First-principles data

[Cu(NH3)5(H2O)]³⁺ complex in water, octahedral, spin multiplicity 3 by ωB97M-V/SMD//B3LYP-D4 with no outer waters -> WBO_min(Cu–NH3) 0.26, max WBI(Cu-NH3) 0.35, Wiberg bond index (WBI) of the Cu–water bond 0.16